First-principles data

Within transition-state theory on rev-vdW-DF2//r2SCAN+rVV10, the reaction HexSH → SH* + C6H13* (HexSH = hexanethiol) on clean Cu(111) surface (in-plane cell area 0.88 nm², pressure of the gas 10 Pa) (remark: this method missed its lab check on sticking probabilities; crowded by its periodic images; with estimated vibrations) is found to have a log10 of the rate constant of the reaction from the adsorbed state in s⁻¹ (250 °C) of 3.6.